BaAgO2 (Cmmm, orthorhombic) by HSE12 (remark: doubtful) -> calculated minimum vertical band gap 0.855 eV
WMoPt2 (I4/mmm, tetragonal), in the unit cell of WMoRh2 by DFT (PBEsol) -> calculated bandgap 0.00 eV